When neutral Pd on the Ca site in tetragonal As4 Ca2 Ni3 Pd1 (#115) (30-atom supercell, referenced to the pure elements) is calculated with BEEF-vdW (remark: doubtful: it includes the strain energy of another functional's geometry), the formation energy E_f is 3.08 eV.